First-principles data

r2SCAN meta-GGA predicts that P replacing Si at the coherent interface between C54-TiSi2(001) and O-terminated α-quartz SiO2(0001) (1 solute per 0.59 nm², 1:1 surface-cell coincidence, twist 0.1°, SiO2 strain -2.9% and -3.4%, axes set so that a < b < c) (remark: not checked against measurements; an idealized interface, with no sites tried inside the SiO2; the host has moments that may be an artifact; the conductor would break within itself first; the fracture surfaces are metastable; the bare oxygen-rich face may have a lower form) has a free-surface segregation energy (substitutional, bulk TiSi2 reference, solute on the TiSi2 fracture face, negative = binding) of -0.66 eV.
r2SCAN meta-GGA predicts that Ti substituting for Si at the coincidence interface of C54 TiSi2(001) with Ru(0001) (one antisite atom per 0.79 nm², matched at 1:3 surface cells, rotated by 29.9°, Ru strained by 2% and 1.4%, with a the shortest axis and c the longest) (remark: not checked against measurements; an idealized interface, with no sites tried inside the Ru; the conductor would break within itself first) has a free-surface segregation energy from a substitutional site in bulk TiSi2 (negative if bound) (antisite atom on the Ru fracture surface) of -0.94 eV.